Simulation summary

Task: estimate the hybrid DFT (HSE06) result for Ba2CaRuSe6 [I4/m] (remark: doubtful: it includes the strain energy of another functional's geometry).
Answer: E$_{f}$ -1.29 eV atom⁻¹

Task: estimate the DFT-PBEsol result for LiAu$_{2}$Si [Fm$\bar{3}$m].
Answer: E$_{f}$ -0.32 eV atom⁻¹

Task: estimate the DFT-PBEsol result for TiFe$_{2}$Si [Fm$\bar{3}$m].
Answer: volume 11.1 Å³ per atom

Q: What does r2SCAN+D3(BJ) give for TiPt$_{3}$S$_{3}$Se$_{5}$ [Pm]?
A: The volume is 20.9 Å³ per atom.

Task: estimate the DFT (LDA) result for wurtzite ZnTe (+4.5% uniaxial strain along [0001]).
Answer: E$_{strain}$ 15.22 meV atom⁻¹ and stress along the uniaxial loading direction (positive for tension) 4.215 GPa

Task: estimate the MACE-MPA-0 (machine-learned potential) result for ordered Sn$_{0.375}$Si$_{0.125}$Ge$_{0.5}$ [Amm2] (+0.5% biaxial strain in the (100) plane).
Answer: volume 27.4 Å³ per atom

Q: What does DFT-PBEsol give for NaPtPS$_{4}$ [I4/mcm] (at 1.5 GPa)?
A: The lowest zone-centre optic mode frequency (negative when imaginary) is 56.09 1/cm, the average electronic part of the relative permittivity is 6.127 and the orientationally averaged refractive index in the long-wavelength limit is 2.475.

Task: estimate the hybrid DFT (HSE06) result for RuCuAl$_{2}$ [R3m] (on the lattice of AgCuAl2).
Answer: density of states N(E) averaged over approximately E$_{F}$ ± 0.2 eV 0.263 states/eV per atom